Calculated properties

| Crystal | System | Functional | Remark | 2D elastic stiffness constant C11 of the monolayer [N/m] | 2D elastic stiffness constant C12 of the monolayer [N/m] |
|---|---|---|---|---|---|
| WSSe bilayer on the AbA BcB-to-AbA CaC sliding path, upper layer Se-W-S and lower layer S-W-Se (bottom to top) | compressive normal stress of 4 GPa across the layers, letters run bottom to top, capital letters denote anions | LDA | not checked against measurements | 145.8 | 27.4 |